DFT-r2SCAN predicts that orthorhombic Al2 As1 Ga2 N2 P1 (Amm2) (1 + 1 superlattice) has a reflectance at 589 nm of 23.59 %, a refractive index at 589 nm of 2.866, an extinction coefficient at 589 nm of 0.240 and an extinction coefficient at 193 nm of 2.432.
DFT-r2SCAN predicts that tetragonal Ga1 O4 V1 (I-4) has a median energy of the optical transitions of 6.708 eV.